{"formula": "Li in place of Zn at the 180° domain wall on (10-10) in wurtzite ZnO", "case": "the zigzag inversion boundary IDB*, charge -1, one defect per 101 Å² of wall", "xc": "LDA on r2SCAN+rVV10 geometries", "remark": "not checked against measurements; uncorrected for its images' field, which can attract the wall", "binding energy of the defect to the domain wall, positive for attraction [eV]": 0.067, "magnitude of the defect energy difference between the two domains [eV]": 0.000}
{"formula": "a vacancy of O at the 180° domain wall on (010) in polar orthorhombic (Pca21) Hf0.5Zr0.5O2", "case": "with the tetragonal pattern reversed and the polar layers in register, which is locally Pbca, cations ordered in planes that alternate along c, at +1% biaxial strain across the polar axis, charge +2, defect at (0.25, 0.75, 0.25) of the non-polar parent's cell, 3-fold O site, one defect per 53 Å² of wall", "xc": "LDA on r2SCAN+rVV10 geometries", "remark": "not checked against measurements; uncorrected for its images' field, which can attract the wall", "binding energy of the defect to the domain wall, positive for attraction [eV]": -0.001, "magnitude of the defect energy difference between the two domains [eV]": 0.000}
{"formula": "co-substituted Sc_Ga–O_N pair at the 180° (10-10) DW in wurtzite-phase GaN", "case": "zigzag IDB* with a defect of charge +1 per 99 Å² of wall, located at (0.333, 0.667, 0) and (0.333, 0.667, -0.5) in non-polar parent coordinates", "xc": "PBEsol on r2SCAN+rVV10 geometries", "remark": "not checked against measurements; uncorrected for its images' field, which can attract the wall", "binding energy of the defect to the domain wall, positive for attraction [eV]": -0.017, "magnitude of the defect energy difference between the two domains [eV]": 0.290}
{"formula": "Mg-for-Li substitution at a (11-20)-plane 180° domain wall in the R3c phase of LiNbO3", "case": "Y domain wall, defect in charge state +1 at fractional (0.25, 0.25, 0.25) of the non-polar rhombohedral parent cell, 82 Å² of wall area per defect", "xc": "r2SCAN on r2SCAN+rVV10 geometries", "remark": "not checked against measurements; uncorrected for its images' field, which can attract the wall", "binding energy of the defect to the domain wall, positive for attraction [eV]": 0.003, "magnitude of the defect energy difference between the two domains [eV]": 0.000}
{"formula": "Y dopant on the Hf site at the 180° (100) domain wall in orthorhombic Pca2_1 HfO2", "case": "with the tetragonal pattern reversed and the polar layers in register, charge -1, defect at (0, 0, 0) of the non-polar parent's cell, one defect per 51 Å² of wall", "xc": "r2SCAN on r2SCAN+rVV10 geometries", "remark": "not checked against measurements; uncorrected for its images' field, which can attract the wall", "binding energy of the defect to the domain wall, positive for attraction [eV]": 0.143, "magnitude of the defect energy difference between the two domains [eV]": 0.003}
{"formula": "Sc on the Al site at the 180° domain boundary on the (10-10) plane in wurtzite AlN", "case": "IDB* zigzag wall, q = 0, 93 Å² of wall per defect", "xc": "PBEsol on r2SCAN+rVV10 geometries", "remark": "not checked against measurements", "binding energy of the defect to the domain wall, positive for attraction [eV]": 0.086, "magnitude of the defect energy difference between the two domains [eV]": 0.000}
{"formula": "Zr in place of Al at the 180° domain wall on (21-30) in wurtzite AlN", "case": "an IDB* with a kink every 2½ cells, whose step moves those kinks, charge +1, one defect per 82 Å² of wall", "xc": "r2SCAN+rVV10", "remark": "not checked against measurements; uncorrected for its images' field, which can attract the wall", "binding energy of the defect to the domain wall, positive for attraction [eV]": 0.052, "magnitude of the defect energy difference between the two domains [eV]": 0.000}
{"formula": "proton bonded to O at the 180° domain wall on (010) in polar orthorhombic (Pca2₁) ZrO2", "case": "Pbca-like wall, tetragonal distortion reversed, polar layers in registry, charge state +1, defect at (0.25, 0.75, 0.25) in the nonpolar parent cell, 3-fold coordinated O site, one defect per 54 Å² of wall area", "xc": "LDA on r2SCAN+rVV10 geometries", "remark": "not checked against measurements; uncorrected for its images' field, which can attract the wall", "binding energy of the defect to the domain wall, positive for attraction [eV]": 0.015, "magnitude of the defect energy difference between the two domains [eV]": 0.001}